{"formula": "SnGeSe3", "sg": "P-31m", "xc": "DFT-HSE06", "electronic density of states near the Fermi level (within about 0.2 eV) [states/eV per atom]": 0.319}